| compound | space group | system | functional | result |
|---|---|---|---|---|
| Ag2PbSnSe4 | I-4 | +3.38% shear strain between [110] and [001] | PBE | avg. NN distance rNN 2.661 Å; distance from selenium to the closest atom in its first coordination shell 2.583 Å; maximum first-shell Se–neighbour separation r_max 3.012 Å |
| TiMoN2 | Pmm2 | +2% biaxial strain in the (100) plane, other dimensions held | PBEsol | avg. NN distance rNN 2.155 Å; distance from nitrogen to the closest atom in its first coordination shell 2.150 Å; maximum first-shell N–neighbour separation r_max 2.178 Å |